compound; space group; method; atomic volume [Å^3/atom]
ordered BeCl1.5I0.5; #8; MACE-MPA-0+D3(BJ) (machine-learned potential); 26.5
C1 Te2; #60; DFT (LDA); 30.8